First-principles data

DFT (r2SCAN) gives LaY2InC [P4/mmm] a ρλ figure of merit along the worst transport axis of 164 ×10⁻¹⁶ Ω m². r2SCAN+rVV10 predicts that PaLaSr2As4 [P2/m] has an E_hull of 17 meV/atom, a cohesion energy of 4.92 eV per atom, a ρ of 6.08 g/cm3 and a spin-orbit-corrected formation energy per atom of -1.523 eV per atom. DFT (r2SCAN) predicts that Al3Ir2Rh [P4/mmm] has a 4d-projected local density of states at the Fermi level per eV per rhodium atom of 0.48, a 5d-projected local density of states at the Fermi level per eV per iridium atom of 0.19 and a 3p-projected local density of states at the Fermi level per eV per aluminum atom of 0.093. r2SCAN+rVV10 gives In4I4Br [C2/m] a Fermi-level density of states g(E_F) in the presence of SOC of 0.49 per eV per atom. r2SCAN+rVV10 gives NiS6F2 [C2/m] an electron effective mass m_n* (density of states) of 2.1 m0, an effective density of states at the conduction band edge at room temperature of 7.5e+19 cm⁻³, an energy distance from the lowest conduction band to the next of 0.70 eV, an effective mass (holes) of 1.5 m0, a m*_DOS,h of 3.0 m0 and an effective DOS N_v (T = 300 K) of 1.3e+20 cm⁻³. DFT (r2SCAN) gives PdY4O7 [P-1] an Y 4d orbital occupancy per atom of 1.2, an Y 4d-band center vs. VBM (occupied states) of -2.73 eV, a Pd 4d orbital occupancy per atom of 8.5, a Pd 4d-band center vs. VBM (occupied states) of -2.28 eV, an O 2p orbital occupancy per atom of 4.9 and an O 2p-band center vs. VBM (occupied states) of -2.30 eV. DFT (r2SCAN) gives Ni8V2As [C2/m] a total magnetic moment per atom of 0.00 μ_B/atom. DFT (r2SCAN) predicts that NBBF [C2] has a mean atoms-in-molecules (AIM) charge on Na of 0.92 e, a mean atoms-in-molecules (AIM) charge on Be of 1.77 e, a mean atoms-in-molecules (AIM) charge on B of 2.43 e, a mean atoms-in-molecules (AIM) charge on O of -1.69 e and a mean atoms-in-molecules (AIM) charge on F of -0.90 e. r2SCAN+rVV10 gives Cd2Cs3Cl4F3 [Imm2] a F 2p orbital occupancy per atom of 5.8 and a F 2p-band center vs. VBM (occupied states) of -1.68 eV. DFT (r2SCAN) gives ScCr6P4 [P-6m2] a plasma energy ħω_p of 1.47 eV, a root mean square (RMS) electron velocity on the Fermi surface of 1.93 ×10⁵ m/s, a ρ·λ of 51.0 ×10⁻¹⁶ Ω m², a minimum unscreened plasma frequency of 1.24 eV, a ħω_p (max) of 1.84 eV and a product of resistivity and electron mean free path along the most favourable axis of 39.1 ×10⁻¹⁶ Ω m². DFT (r2SCAN) gives VBaAsO6 [P312] a rigidity modulus of 43.8 GPa, a Young's modulus of 116 GPa, a Poisson ratio of 0.33, a ρ of 4.82 g/cm3, a K of 104 GPa and an elastic anisotropy index Aᵁ of 2.0. DFT (r2SCAN) gives Ag16Ba6N [Im-3m] an unscreened intraband plasma energy of 3.22 eV, an energy of the lowest-lying plasmon of 7.97 eV, a localised surface plasmon Q factor (−ε_1/ε_2) for 633 nm light of 0.61, a solar absorptance α_s (opaque) of 36 %, a T_vis of a 10 nm film of 41 % and a mean ε2 over 800–2500 nm (interband only, no Drude term) of 43. DFT (r2SCAN) predicts that Zn5MnSc6 [Immm] has a plasma energy ħω_p of 3.45 eV, a root mean square (RMS) electron velocity on the Fermi surface of 3.14 ×10⁵ m/s, a ρ·λ of 15.3 ×10⁻¹⁶ Ω m², a minimum unscreened plasma frequency of 3.01 eV, a ħω_p (max) of 3.77 eV and a product of resistivity and electron mean free path along the most favourable axis of 12.9 ×10⁻¹⁶ Ω m². DFT (r2SCAN) gives SnCu3 [P63/mmc] a nearest-neighbour spacing d(Cu–Cu) of 2.57 Å and a shortest Cu–Sn distance of 2.73 Å. r2SCAN+U gives Mn6MgBa10O24F2 [P1] a shortest Mn–O distance of 1.68 Å, a shortest Mg–O distance of 1.86 Å, a shortest Mg–F distance of 1.91 Å, a shortest Ba–O distance of 2.48 Å and a shortest Ba–F distance of 2.69 Å. r2SCAN+rVV10 predicts that UYK2Te4 [P2/m] has a theoretical E_gap of 0.37 eV.